Calculated properties

1. InSc3O6 (space group R-3): PBE (remark: without LO-TO splitting) highest Γ-point phonon frequency 639 1/cm
2. PbSe (space group F-43m): PBEsol (remark: doubtful: the cell is unstable against strain in DFT) C11 35.94 GPa, C12 33.68 GPa, C44 -7.66 GPa